We ran PBE on V6Mo6Fe (space group R-3m) and found that its net spin moment is 0.00 Bohr magnetons per atom.
We ran PBEsol on BiFeO3 (space group R3c) (spins alternating (0001) planes) and found that its net spin moment is 0.00 Bohr magnetons per atom. When BiFeO3 (perovskite) is measured, the saturation moment per atom is 0.01 μB (in a saturating field, 5 K, weak ferromagnetism of canted antiferromagnet, epitaxial film, SQUID magnetometry).